DFT results

Crystal, Symmetry, System, Method, Remark, Result
Pd₁₁NiCo₂Sb₂, "I4/mmm, No. 139", -, PBEsol+DMFT, -, theoretical band gap 0.00 eV
Ti₁₂CO₃N₂, "Cmm2, No. 35", -, MACE-MPA-0 (machine-learned potential), doubtful: the cell is unstable against strain in DFT, shear modulus (Hill average) 79.51 GPa; Young's modulus (Hill average) 209.4 GPa; Poisson's ratio (Hill average) 0.317; longitudinal speed of sound in a polycrystal 7.768 km/s; transverse speed of sound in a polycrystal 4.021 km/s; elastic Debye temperature 578.5 K
SnPbS₂, -, "(101̄0)-oriented film, about 8 Å thick ({211} on the underlying cubic axes), with Sr for the outermost Pb", r²SCAN, -, electron affinity 2.71 eV
Au10Zn2Bi, P-1, "Ga substituting for Zn (site 1 of 2), 1 in 4", PET-OMAD-S (machine-learned potential), -, substitution energy 0.11 eV
Al₂Fe₈Si(001) slab, "C2/m, No. 12", 10.6 Å film, PBEsol+DMFT, -, theoretical band gap 0.00 eV
Cs3K2AgSb2, R-3m, -, PBEsol, -, mean electron effective mass 0.19 electron masses
Lu4CS3, Cmmm, -, PBEsol, -, volume 17.9 Å³ per atom
Au₇Mn, "I4/mmm, No. 139", -, PBEsol, -, lattice constant a 5.759 Å; lattice constant c 8.091 Å